Computed values

Crystal  Space group  System  Method  Calculated E_g [eV]  measured
V  Im-3m, cubic  started as bcc  PBEsol+DMFT  0.00  band gap = 0 eV (a metal, no gap)